r²SCAN predicts that HfTiIr$_{6}$B (P4/nmm) has a modulus of elasticity in shear of 163 GPa and an elastic modulus (E) of 415 GPa.
HSE predicts that Na$_{2}$CuSb (Cmcm) has a calculated minimum direct band gap of 1.24 eV, a D$_{calc}$ of 3.86 g/cm3 and a signed distance to the hull of all other phases (positive above) of -22 meV per atom.
HSE06 with spin-orbit coupling predicts that SnGeS$_{2}$ (Cm) has a valley splitting at the valence band maximum (HSE06) of 27 meV and a HSE06 lowest direct band gap minus fundamental band gap, both including spin–orbit coupling of 0.08 eV.
PBE0 predicts that KNa(N$_{3}$)$_{2}$ (P2/m) has a formation energy from the elements of 0.0 eV per atom.
HSE gives RbCrMo$_{2}$O$_{8}$ (P$\bar{3}$m1) a calculated E$_{gap}$ of 4.2 eV.
r²SCAN+rVV10 predicts that KPt$_{2}$S$_{3}$ (R$\bar{3}$m) has a formation energy from the elements of -0.8 eV per atom.
r²SCAN predicts that CuBeScTe$_{3}$ (R3m) has a D$_{calc}$ of 5.56 g/cm3, a signed distance to the hull of all other phases (positive above) of 40 meV per atom and an E$_{coh}$ per atom of 3.82 eV per atom.
r²SCAN gives RbKLiAlF$_{6}$ (F$\bar{4}$3m) a bulk modulus of 54 GPa.
GGA-PBE predicts that Zr2Pt3Ga2 (P63/mmc) has a modulus of elasticity in shear of 54.6 GPa and an elastic modulus (E) of 147 GPa.
r²SCAN gives MgMnN$_{2}$ (Fd$\bar{3}$m) a D$_{calc}$ of 4.93 g/cm3, a signed distance to the hull of all other phases (positive above) of -165 meV per atom and an E$_{coh}$ per atom of 4.48 eV per atom.
r²SCAN+rVV10 predicts that Ni$_{3}$Be$_{2}$Bi (P4/nmm) has a net spin moment of 0.0 Bohr magnetons per atom.
PBE0 predicts that SrCa$_{2}$WO$_{6}$ (Pc) has a net spin moment of 0.0 Bohr magnetons per atom.
r²SCAN+rVV10 gives Mg2In2Se5 (C2) a volume of 28 Å³ per atom.
HSE gives PbBi2S4 (R-3m) a calculated minimum direct band gap of 1.34 eV.
r²SCAN+rVV10 gives Cs2Te2 (Pbam) a calculated E$_{gap}$ of 1.3 eV.
PBEsol+DMFT at 600 K predicts that SrCoCl$_{4}$ (I4$_{1}$/a) (double counting: following, kelvin: 600) has a mean persistent Co moment (DMFT) of 2.9 μ_B.
r²SCAN+U gives Ni$_{5}$Mn$_{2}$O$_{8}$ (Immm) a formation energy from the elements of -1.5 eV per atom.
r²SCAN gives NaGe2N3 (C2/c) a net spin moment of 0.0 Bohr magnetons per atom.
GGA-PBE predicts that CaPdSn (Pnma) has a volume of 23 Å³ per atom.
r²SCAN gives Ra$_{2}$LaBiO$_{6}$ (R$\bar{3}$) a D$_{calc}$ of 8.45 g/cm3 and an E$_{coh}$ per atom of 5.17 eV per atom.
GGA-PBE predicts that CaZnF4 (I41/a) has a D$_{calc}$ of 3.76 g/cm3, a signed distance to the hull of all other phases (positive above) of 2 meV per atom and an E$_{coh}$ per atom of 4.38 eV per atom.
r²SCAN predicts that RbKTe$_{2}$ (P$\bar{6}$2m) has a D$_{calc}$ of 3.44 g/cm3, a signed distance to the hull of all other phases (positive above) of 1 meV per atom and an E$_{coh}$ per atom of 2.55 eV per atom.
optB86b-vdW predicts that PaTi$_{2}$ (R$\bar{3}$m) has a volume of 20 Å³ per atom.
r²SCAN+rVV10 predicts that Ba$_{3}$MnO$_{4}$ (R$\bar{3}$c) has a largest atomic magnetic moment of 3.58 μ_B, a μ_0M_s of 0.00 T and an energy of the lowest non-ferromagnetic order relative to the ferromagnetic state of -16 meV per magnetic atom.
r²SCAN+rVV10 predicts that HPOF2 (Pnma) has a D$_{calc}$ of 2.36 g/cm3, a signed distance to the hull of all other phases (positive above) of 37 meV per atom and an E$_{coh}$ per atom of 4.10 eV per atom.
r²SCAN gives Mn2CoSb (Cmcm) a formation energy from the elements of 0.0 eV per atom.
r²SCAN+rVV10 gives Gd$_{2}$Y$_{3}$P$_{4}$ (P$\bar{3}$m1) a formation energy from the elements of -1.7 eV per atom.
HSE predicts that anti-Ruddlesden-Popper Ca4Sb2O (I4/mmm) has a calculated minimum direct band gap of 1.86 eV.
r²SCAN predicts that wurtzite zinc monosulfide (P6$_{3}$mc) has a calculated minimum direct band gap of 2.78 eV. As measured, it has a band gap of 3.91 eV (2H, 2 K, gap at Gamma).
r²SCAN gives LaRh$_{3}$Ge$_{2}$ (P6/mmm) a volume of 18 Å³ per atom.
r²SCAN gives AlTaP$_{2}$N$_{6}$ (C2/c) a volume of 10 Å³ per atom.
the learned potential PET-MAD (on structures that it relaxed and DFT didn't) gives Li2MgCr2O8 (P-3) (ion: Li, by: vacancy) an E$_{m}$ for Li vacancy migration (ML potential) of 0.55 eV and a Li vacancy migration barrier for 3D diffusion (machine-learning potential) of 1.52 eV.